Calculations on WNb2CN2 (#71) with DFT (LDA) yield a density of states within about 0.2 eV of the Fermi level of 0.472 states/eV per atom.
Calculations on CoPt3GeSi3 (#6) (-2% (010) biaxial strain) with r²SCAN+rVV10 yield a density of states within about 0.2 eV of the Fermi level of 0.243 states/eV per atom, an energy relative to the unstrained cell of 9.381 meV/atom and a mean in-plane stress, positive in tension of -5.396 GPa.
Calculations on a sheet of HfVSe2Te2 with DFT (LDA) yield a density of states within about 0.2 eV of the Fermi level of 0.591 states/eV per atom, a spin polarisation near the Fermi level of 68.08 % and a largest spin moment on one atom of 1.266 μB.
Calculations on δ2-molybdenum mononitride (under uniaxial strain of +1% in the [0001] direction, other dimensions fixed) with DFT (r2SCAN) yield a density of states within about 0.2 eV of the Fermi level of 0.828 states/eV per atom and a mean Fermi velocity of 3.507 10⁵ m/s.